Computed values

W2MoB (Cmcm) by r²SCAN → nearest-neighbour bond length d(W–B) 2.30 angstrom, nearest-neighbour bond length d(Mo–B) 2.40 angstrom
Ga2TeSeS (Cc, #9) by r²SCAN+rVV10 → energy above the convex hull 40 meV per atom, cohesion energy 3.47 eV per atom, density 4.82 g/cm^3, heat of formation with spin-orbit effects included -0.601 eV per atom